First-principles data

At the r2SCAN+SOC level, In incorporated on the Sn sublattice (site 1 of 4) in orthorhombic NiAg11Sn4 (space group Pmm2) (substituted fraction x = 1/8) shows an electronic DOS in a window of about ±0.4 eV centered on the Fermi energy of 0.317 states/eV per atom.
At the LDA level, Se incorporated on the As sublattice (next to 1 Al and 3 Ga) in trigonal ordered Ga1.5Al0.5NAs (space group P3m1) (substituted fraction x = 1/8) shows an electronic DOS in a window of about ±0.4 eV centered on the Fermi energy of 0.120 states/eV per atom.
At the LDA level, monoclinic Y6Pd3In23Sn (space group P2/m) shows an electronic DOS in a window of about ±0.4 eV centered on the Fermi energy of 0.394 states/eV per atom.
At the WC level, hexagonal Nb2Mo2AlC3 (space group P63/mmc) shows an electronic DOS in a window of about ±0.4 eV centered on the Fermi energy of 0.473 states/eV per atom.
At the r2SCAN+SOC level, Ga substituting for Mo (6-fold site) in Mo3B2 (space group P4/mbm) (1 in 18) shows an electronic DOS in a window of about ±0.4 eV centered on the Fermi energy of 0.466 states/eV per atom.
At the r2SCAN+SOC level, monoclinic Ta16Ru2C9 (space group C2/m) (near configuration) shows an electronic DOS in a window of about ±0.4 eV centered on the Fermi energy of 0.393 states/eV per atom.
At the PBEsol level, Ti2Co2NiSi4 (space group P-3m1) shows an electronic DOS in a window of about ±0.4 eV centered on the Fermi energy of 0.452 states/eV per atom, a polycrystalline shear modulus in the Voigt-Reuss-Hill approximation of 74.48 GPa, an aggregate Young's modulus Y (VRH) of 195.3 GPa, a single-crystal elastic constant C11 of 260.3 GPa, a single-crystal elastic constant C12 of 150.3 GPa and a single-crystal elastic constant C13 of 108.4 GPa.
At the OFR2 level, a neutral interstitial C atom in trigonal LaSc2NO2 (space group P-3m1) (calculated in a cell of 54 atoms) shows an electronic DOS in a window of about ±0.4 eV centered on the Fermi energy of 0.227 states/eV per atom.
At the HSE06 level, Pb incorporated on the Si sublattice (site 1 of 2) in trigonal Ti2SiMoC4 (space group P3m1) (substituted fraction x = 1/6) shows an electronic DOS in a window of about ±0.4 eV centered on the Fermi energy of 0.246 states/eV per atom.
According to r2SCAN, MgMoSe4 (space group P2/c) has an electronic DOS in a window of about ±0.4 eV centered on the Fermi energy of 0.360 states/eV per atom.
At the HSE06 level, infinite-layer CaCuO2 shows an electronic DOS in a window of about ±0.4 eV centered on the Fermi energy of 0.136 states/eV per atom.
According to HSE12, In incorporated on the Ge sublattice in hexagonal Hf5Ge3 (space group P63/mcm) (substituted fraction x = 1/12) has an electronic DOS in a window of about ±0.4 eV centered on the Fermi energy of 0.332 states/eV per atom.
At the HSE06 level, a neutral La-site vacancy in tetragonal MgLa2Si2 (space group P4/mbm) (calculated in a cell of 30 atoms) shows an electronic DOS in a window of about ±0.4 eV centered on the Fermi energy of 0.392 states/eV per atom.
At the r2SCAN level, Ca incorporated on the Mg sublattice in cubic MgSc2In (space group Fm-3m) (substituted fraction x = 1/8) shows an electronic DOS in a window of about ±0.4 eV centered on the Fermi energy of 0.812 states/eV per atom.
At the r2SCAN+D3(BJ) level, neutral interstitial Pt in trigonal ordered PtSe1.6Te0.4 (space group P-3m1) (calculated in a cell of 45 atoms) shows an electronic DOS in a window of about ±0.4 eV centered on the Fermi energy of 0.289 states/eV per atom.
At the r2SCAN level, tetragonal CoIr3Pt4Si4 (space group I-42m) shows an electronic DOS in a window of about ±0.4 eV centered on the Fermi energy of 0.517 states/eV per atom and an excess enthalpy over a mechanical mixture of P4/nmm CoPtSi and P4/nmm IrPtSi of 3.127 meV/atom.
According to optB86b-vdW, Cd incorporated on the Al sublattice in hexagonal Ta4AlC3 (space group P63/mmc) (25% Cd-doped) has an electronic DOS in a window of about ±0.4 eV centered on the Fermi energy of 0.291 states/eV per atom.
According to HSE12s, Mo incorporated on the W sublattice (next to 8 W) in cubic V3W5 (space group Im-3m) (substituted fraction x = 1/20) has an electronic DOS in a window of about ±0.4 eV centered on the Fermi energy of 0.535 states/eV per atom.
At the LDA level, Ba5Ag2Sn (space group Fmmm) shows an electronic DOS in a window of about ±0.4 eV centered on the Fermi energy of 0.863 states/eV per atom.
At the r2SCAN+rVV10 level, neutral interstitial Ag in tetragonal Ca2Ag3AlSn4 (space group P-4m2) (calculated in a cell of 30 atoms) shows an electronic DOS in a window of about ±0.4 eV centered on the Fermi energy of 0.201 states/eV per atom.
At the r2SCAN+D3(BJ) level, S incorporated on the O sublattice (next to 4 La) in cubic La2Ir2O7 (space group Fd-3m) (substituted fraction x = 1/28) (remark: doubtful: the cell isn't fully relaxed) shows an electronic DOS in a window of about ±0.4 eV centered on the Fermi energy of 0.410 states/eV per atom.
At the r2SCAN+D3(BJ)-ATM level, a neutral O vacancy in Ba2WInO6 (space group Fm-3m) (30-atom cell) shows an electronic DOS in a window of about ±0.4 eV centered on the Fermi energy of 0.468 states/eV per atom.
At the HSE06 level, neutral interstitial Sc in tetragonal Sc4GeSe3 (space group I4/mmm) (calculated in a cell of 32 atoms) shows an electronic DOS in a window of about ±0.4 eV centered on the Fermi energy of 0.355 states/eV per atom.
At the HSE12 level, neutral antisite In on the Ga sublattice in tetragonal ZrIn2Ga (space group P4/mmm) (calculated in a cell of 32 atoms) shows an electronic DOS in a window of about ±0.4 eV centered on the Fermi energy of 0.315 states/eV per atom.